Calculated properties

PBE0-D3(BJ) predicts that the gas-phase reaction TaI5 → TaI4 + I (remark: not checked against measurements) has a molar reaction enthalpy at 298 K of 185.7 kJ/mol and a reaction entropy at 298 K and 1 bar of 144 J/(mol K). r2SCAN+rVV10 predicts that the reaction Ta-O + NH3 → Ta-NH2 + H-O of one molecule with one Ta-O bond in non-crystalline Ta2O5 (TS, one representative scissile bond (originally 2.13 Å), attacked Ta centre bound to 6 O, leaving-group O bound to 3 Ta at 98° and 147° to the scissile bond) (remark: a learned potential made the glass; the attacked bond doesn't fully break) has a Bader effective charge of the Ta being attacked of 2.88 e, an atoms-in-molecules (AIM) net charge of the leaving oxygen of -1.32 e, a Bader charge of the molecule-derived N of -1.32 e and a partial charge (Bader) on the transferred H of 0.62 e. HSE06 on r2SCAN+rVV10 geometries gives wurtzite GaN with Zn on 4.17% of the cation sites and O on 4.17% of the anion sites (stress-free, one quasi-random Ga46Zn2N46O2 cell, lowest unconstrained path found for polarization reversal in 48 formula units) a calculated E_gap (at the transition state) of 2.91 eV. RPBE//rev-vdW-DF2 gives the SiF adsorbate layer on the mixed Ni–Si termination of NiSi(010) (axis convention b < a < c) (simulation cell of 1.16 nm² in the surface plane) (remark: not checked against measurements; lies above a mixture of thinner and denser layers in rev-vdW-DF2) a Ē_f per adsorbate (θ = 3.5 nm⁻², zero of energy: HF(g), SiH4(g), H2(g)) of -1.69 eV. r²SCAN predicts that substitutional Sc (Sc_Si) in diamond cubic silicon (Fd-3m) (M_tot = 0 μ_B at q = +1, M_tot = 1 μ_B at q = 0, metastable state at q = 0) (remark: it has rearranged away from the named sites; such barriers missed their lab check, and real ones can be far lower) has a Marcus barrier for hole capture in charge state 0 of 0.06 eV. transition-state theory on rev-vdW-DF2//r2SCAN+rVV10 (no better than guessing on published processes) gives the initial uptake of (2,4-dimethylpentadienyl)(ethylcyclopentadienyl)ruthenium after the inhibitor 3-hexyne (100 Pa; a layer with a one-molecule gap in each cell wherever it stays) on bare Ru(0001) surface relative to amorphous SiO2 with 4.1 OH nm⁻² (10 Pa precursor partial pressure) (remark: this method missed its lab check on sticking probabilities; first steps on ideal surfaces, not a film's selectivity; one patch of a glass that a learned potential made; the limits are for a further step that takes 1 s or no time; the slab has a lower form; this approach missed its lab check on selectivity; uptake on Ru(0001) is rough; uptake on SiO2 is rough) a lower limit of log10 of the uptake-rate ratio Ru(0001)/SiO2 at 150 °C of -14.4 and a log10(uptake rate on Ru(0001) / uptake rate on SiO2) at 150 °C, upper limit of -5.0. r2SCAN+rVV10 gives threefold-coordinated Si atom bonded to two Si and one O, close to the interface of HfO2/SiO2 on Si(001) (0.6 Å into the Si from interface 1, the upper (001) face of Si against SiO2, total charge 0, reaction: Si-H + H′2 → Si-H′ + HH′) (remark: one path at one site in one model; more than one step, with one saddle converged; the same calculation in HSE06 missed its lab check) a transition state (TS) energy with the non-interacting neutral passivated defect and H2 gas molecule as the reference of 2.25 eV. r2SCAN + spin-orbit coupling + Boltzmann transport with a constant mean free path predicts that SrPd2Si2 (I4/mmm) (r2SCAN-optimized geometry) (remark: the same calculation in r2SCAN missed its lab check) has an apparent carrier density 1/(e·abs(⟨RH⟩)) at 295 K of 17.0 ×10²² cm⁻³ and a Hall mobility at 295 K divided by the mean free path in nm of 0.331 cm² V⁻¹ s⁻¹. r²SCAN gives a Zn atom (bonded to 4 O at 1.91 to 2.03 Å) in amorphous In-Zn oxide (In:Zn = 2:1) (defect-free, quenched sample 1) (remark: such values missed their lab check; a learned potential made the glass) an electric quadrupole interaction constant C_Q(⁶⁷Zn) of -21.4 MHz and a quadrupole asymmetry parameter η of 0.12. transition-state theory on r2SCAN+rVV10 gives the reaction O-H* + Ru(tmm)(CO)3 → O-Ru(CO)3(tmm·H)* (Ru(tmm)(CO)3 = tricarbonyl(trimethylenemethane)ruthenium) at a full inhibitor layer of ethanol (bound by EtOH + OH* → C2H5O* + H2O; 5.6 per nm²), less one molecule per cell, on Cu2O(100) with 5.6 bridging OH per 100 Å² (model for the native oxide on copper) (1.43 nm² supercell, gas pressure 10 Pa) (remark: not checked against measurements; the product can fall back, so it assumes a further step that takes 1 s; with estimated vibrations) a log10 of the net turnover frequency in s⁻¹ at 150 °C, neglecting competing reactions of -21.8, a log10 of the net turnover frequency in s⁻¹ at 250 °C, neglecting competing reactions of -20.3 and a log10 of the net turnover frequency in s⁻¹ at 350 °C, neglecting competing reactions of -19.3. HSE predicts that wurtzite AlN with Zn on 8.33% of the cation sites and Hf on 8.33% of the cation sites (stress-free, one quasi-random Al40Zn4Hf4N48 cell) has a c-axis longitudinal speed of sound under open-circuit conditions of 8.96 km s⁻¹. ωB97M-V//ωB97X-D3(BJ) gives the gas-phase dissociative electron attachment e⁻ + InMe(NH2) → In(NH2) + CH3⁻ (remark: not checked against measurements) a thermodynamic threshold energy at 0 K of 0.76 eV. r2SCAN+rVV10 predicts that the reaction Si-O + NH3 → Si-NH2 + H-O of one molecule with one Si-O bond in non-crystalline Si2N2O (single typical site: bond length 1.64 Å, Si under attack with 1 O and 3 N neighbors, departing O with 2 Si neighbors and a bond angle of 114°) (remark: a learned potential made the glass; the attacked bond doesn't fully break) has a transition-state ΔZPE with respect to the free molecule and the bare glass of 0.05 eV. ωB97M-V//PBE0-D3(BJ) predicts that the gas-phase reaction AlH2Cl → AlH2 + Cl (remark: not checked against measurements) has a BDE at 298 K of 510.0 kJ/mol, a ΔG (298 K, 1 bar) of 473 kJ/mol, a ΔG (500 K, 1 bar) of 447 kJ/mol and a ΔG (700 K, 1 bar) of 421 kJ/mol. ωB97X-D3(BJ) gives gaseous RuCp(SiH3)(CO)2⁺ (doublet, cation of: dicarbonyl(cyclopentadienyl)(silyl)ruthenium) a net Hirshfeld charge on the Ru atom of 0.36 e, a Hirshfeld charge on the Cp ligand of 0.36 e, a Hirshfeld charge of the silyl group of 0.06 e, a q_Hirshfeld per CO ligand of 0.11 e, a net Hirshfeld spin population at the Ru site of 0.60 and a Hirshfeld spin population ρs(Cp) of 0.19. r2SCAN+rVV10//PBE0-D3(BJ) predicts that the gas-phase reaction TaH3Cp2 → TaHCp2 + H2 (remark: not checked against measurements) has a molar reaction enthalpy at 298 K of 127.8 kJ/mol. HSE gives the complex formed by a vacancy and a vacancy (V_Ge–V_Ge) in diamond-cubic germanium (Fd-3m) (at the measured lattice, charge -1, spin 1/2, about Cs symmetry, nucleus: Ge with 3 Ge at 2.47 to 2.54 Å, 4.49 Å from the atom with the most spin, mean of 2 alike) (remark: this charge is never the stable one; may be spin-contaminated; the isotropic part lacks core polarization) a ⁷³Ge hyperfine principal value A1 (ordered by increasing magnitude) of -21.7 MHz, an intermediate-magnitude principal value of the ⁷³Ge hyperfine tensor of -22.6 MHz and a largest-magnitude principal value of the ⁷³Ge hyperfine tensor of -25.2 MHz. r2SCAN+rVV10//rev-vdW-DF2 predicts that the reaction CHCCH* → CHC* + CH* on N/Ti-terminated TiN(100) (remark: the same calculation in rev-vdW-DF2 missed its lab check) has a forward barrier Ea,fwd, referenced to the adsorbed reactant of 2.30 eV. DD-RSH-CAM predicts that substitutional Ni (Ni_C) in diamond (carbon) (remark: this method missed its lab check on levels) has a FWHM at 300 K of the luminescence from electron capture by a centre of charge 0 of 0.33 eV. harmonic transition-state theory on RPBE//rev-vdW-DF2 gives the reaction Ir(cyclo[CCH2CH2CHCHCH2CH2CH])(MeCp)* → Ir(MeCp)* + cyclo[CCH2CH2CHCHCH2CH2CH]* on Ir(111) precovered with 5.0 O per nm² (simulation cell of 1.61 nm² in the surface plane) (remark: only an estimate, as no saddle converged) a log10 of the rate constant of the forward reaction in s⁻¹ at 200 °C of -8.5, a log10 of the rate constant of the forward reaction in s⁻¹ at 300 °C of -4.7, a log10 of the rate constant of the forward reaction in s⁻¹ at 400 °C of -2.0 and a log10 kb (s⁻¹ per site, unit coverages) at 300 °C of -14.0. r²SCAN gives an O atom (bonded to 2 In and 1 Ga; 2.53 Å from the defect) at an O vacancy holding two H (charge +2; as one H on metal and a hydroxyl; the missing O was bonded to 2 In, 1 Ga and 1 Zn; nearest metals Ga at 1.7 Å, Zn at 2.2 Å, In at 2.3 Å, In at 2.3 Å and In at 3.7 Å) in a-InGaZnO4 (cooling rate 270 K/ps) (remark: not checked against measurements; a learned potential made the glass; without the cell's charged background, about 0.2 eV higher per unit of positive charge; with the core hole its sign may differ) an initial-state ΔBE(O 1s) vs. the O mean in the defect-free film of 0.66 eV and a ΔEB(O 1s, initial state) with respect to the same site in the defect-free cell of 0.61 eV. ωB97M-V//ωB97X-D3(BJ) gives gaseous ZrF(OH)3 (name: fluorotrihydroxozirconium) (remark: not checked against measurements) a vertical ionization energy of 11.51 eV and an adiabatic ionisation energy of 10.79 eV. LAK on r2SCAN geometries predicts that the F-43m SiGe host with tin incorporated at 3.7% of the germanium lattice positions (8.7×10²⁰ cm⁻³) (ordered alloy, neutral dopants in a periodic supercell, undoped r2SCAN lattice parameters, without SOC) (remark: not checked against measurements) has a calculated bandgap of the undoped material of 1.111 eV and a calculated doped-supercell band gap (filled to empty bands, sampled k-points) of 1.075 eV. HSE06 (relaxed in HSE06) + transition-state theory with r2SCAN prefactors gives oxygen vacancy in amorphous indium–gallium–zinc oxide (In:Ga:Zn atomic ratio 4:1:1) (mean of the samples) (remark: a learned potential made the glass; not checked against measurements) a log₁₀(D / cm² s⁻¹) at 100 °C for EF = E_CBM, including trapping at q = 0 of -19.3, a log₁₀(D / cm² s⁻¹) at 200 °C for EF = E_CBM, including trapping at q = 0 of -15.4, a log₁₀(D / cm² s⁻¹) at 300 °C for EF = E_CBM, including trapping at q = 0 of -13.0 and a log₁₀(D / cm² s⁻¹) at 400 °C for EF = E_CBM, including trapping at q = 0 of -11.3. LAK + Landauer transport predicts that the Σ27 (115)[1-10] symmetric tilt grain boundary in bcc Mo (remark: the same calculation in r2SCAN missed its lab check) has a specific resistance (resistance × area) of 0.861 fΩ m², a ⟨R⟩, average electron reflection probability of 50.6 % and a conductance per area from the Landauer formula of 0.5883 ×10¹⁵ S/m². ωB97M-V/SMD//B3LYP-D4 predicts that the aqueous cleavage of the Si-O bond of Si(OH)3-OSO2OH (a cluster model of SiO2 in sulfuric acid) by H3PO4 (plus 3 explicit H2O, etchant conc. 1 M, proceeding associatively) (remark: this method missed its lab check; in ωB97M-V/SMD it lies below a neighboring minimum, so is no barrier from that side) has a free-energy change from the separated reactants to the second transition state (Si–O bond scission accompanied by hydrogen transfer) at 25 °C of 6.0 kJ/mol. r2SCAN+rVV10 gives Al/1T-PtSe2 monolayer (single adatom) (without surface reaction) (remark: this method missed its lab check) an energy required to remove the adatom from the surface to vacuum as a free atom of 2.02 eV. ωB97M-V//ωB97X-D3(BJ) gives the gas-phase fragmentation of precursor ion CoCl(NH2)⁺ to product ion CoCl⁺ and neutral NH2 (remark: not checked against measurements; a ground state's spin is unsure) a D(0 K) of 2.76 eV. HSE06 on r2SCAN geometries predicts that the F-43m GaAs host with silicon incorporated at 3.12% of the arsenic lattice positions (6.9×10²⁰ cm⁻³) (non-SOC calculation, ordered array of neutral impurities, host at its undoped r2SCAN lattice constants) (remark: not checked against measurements) has a carrier group velocity at the Fermi surface divided by that of the pristine host band, corrected for the array's zone folding of 1.01, an unfolded-band spectral weight at kF of 93 %, a Si-projected weight of the band at EF of 4.3 % and a projected weight of the undoped band on the atom to be replaced, at the Fermi surface of 2.3 %. LC-ωPBE-D3(BJ)/SMD//B3LYP-D4 gives the aqueous cleavage of the B-O bond of [BF3-OH]⁻ by HF (3 further explicit waters, etchant at 1 mol/L, direct path with no adduct) (remark: this method missed its lab check; the change with temperature is unreliable) a decadic logarithm of the Eyring–Polanyi rate per bond in s⁻¹ at 80 °C with etchant at 1 mol dm⁻³ of -5.7. transition-state theory on ωB97M(2)//PBE0-D3(BJ) gives the gas-phase reaction Ba(OiPr)2 → Ba(OH)(OiPr) + propene (remark: not checked against measurements) a log10 k_uni (s⁻¹) in the high-pressure limit at 200 °C of -15.0, a log10 k_uni (s⁻¹) in the high-pressure limit at 300 °C of -10.0 and a log10 k_uni (s⁻¹) in the high-pressure limit at 400 °C of -6.5. PBEsol ΔSCF on r2SCAN+rVV10 geometries gives a C atom (bonded to H and 2 C) of intact adsorbed acetylacetone (enol) on non-crystalline Al2O3 carrying 7.2 fluorine atoms per nm² of surface (adsorbate coverage of 0.90 per nm²) (remark: not checked against measurements; one small patch, and a learned potential made the glass; the surface is metastable, as it has a lower form) a C 1s XPS chemical shift vs. C bonded to H and 2 C in the free acetylacetone (Hacac) molecule of 0.92 eV.